{"compound": "amorphous SiO2 with 4.1 OH per nm²", "system": "band of the antisymmetric Si-C stretch of CH3 bonded to Si (mixed with the skeletal bend at Si bonded to two C and two O; rock of CH3 bonded to Si; one mode per cell) at the reacting site after the step O-H* + SiMe3(OMe) → O-SiMe2(OMe)* + CH4, 1.5 nm² cell", "method": "r²SCAN+rVV10", "remark": "one small patch, and a learned potential made the glass; the product may have lower forms", "mean length of the stretching bonds [Å]": 1.844, "Cartesian force constant between the bond's two atoms (along the bond) [eV/Å²]": 16.4, "share of the named motion in the band [%]": 59}
{"compound": "amorphous InGaZnO4 with 6.9 OH per nm²", "system": "band of the Ga-O stretch of O bonded to Ga and W (one mode per cell) at the reacting site before the step O-WF5* + H2O → O-WF4(OH)* + HF (earlier: WF6 binds at O-H and loses F as HF), 1.2 nm² cell", "method": "rev-vdW-DF2", "remark": "one small patch, and a learned potential made the glass", "mean length of the stretching bonds [Å]": 1.916}
{"compound": "β-Si3N4(0001) with 6.0 NH2 and 6.0 NH per nm²", "system": "band of the C-H stretch of CH bonded to two C (5 modes per cell) at the reacting site after the step N-H* + SiPh(OMe)3 → N-SiPh(OMe)2* + MeOH, 1.5 nm² cell", "method": "rev-vdW-DF2", "remark": "the product may have lower forms", "mean length of the stretching bonds [Å]": 1.095}
{"compound": "hydroxylated monoclinic HfO2(-111), with 2.3 terminal OH and 2.3 bridging OH per nm²", "system": "band of the Hf-F stretch of F bonded to Hf and W (mixed with the symmetric Hf-O stretch of OH bonded to two Hf; the higher in wavenumber of 2 such; 2 modes per cell) at the reacting site after the step O-H* + WF6 → O-WF5* + HF, 1.3 nm² cell", "method": "rev-vdW-DF2", "remark": "other bonds also changed, which the equation doesn't show; the product may have lower forms", "mean length of the stretching bonds [Å]": 2.113}